Al₂Ru (No. 139), Co_Al center, 1 in 32
functional: DFT-HSE06
remark: doubtful: it includes the strain energy of another functional's geometry
substitution energy: 1.7 eV

zinc-blende SiGe (F-43m), Re substituting for Si, 1 in 27
functional: DFT-PBEsol
remark: doubtful
substitution energy: 3.3 eV